Crystal & System & Method & Remark & C 1s binding energy shift relative to C bonded to 3 H and Al in gas-phase AlMe2(OiPr) [eV] & Initial-state part of the C 1s shift (relative to C bonded to 3 H and Al in gaseous AlMe2(OiPr)) [eV] & Final-state (screening) part of the C 1s shift (relative to C bonded to 3 H and Al in gaseous AlMe2(OiPr)) [eV] \\
\hline
α-cristobalite SiO2(101) with 4.9 single silanols per nm² & C atom (in C4H10AlO4; bonded to 2 H, O and Al) of the adsorbed product of the step O-AlMe(OiPr)* + O3 → O-Al(OiPr)(CH2-OOOH)* (earlier: AlMe2(OiPr) monomer binds at O-H and loses Me as CH4), coverage 0.61 per nm² & r2SCAN ΔSCF on r2SCAN+rVV10 geometries & not checked against measurements; the product may have lower forms & 1.49 & 2.24 & -0.75 \\